First-principles data

Y$_{2}$AgSe in R$\bar{3}$m was studied in r²SCAN+rVV10, where its absorption of a small sphere in water (400 to 700 nm) equals 24 μm²/μm³ and its absorption of a small sphere in water (700 to 1350 nm) equals 13 μm²/μm³.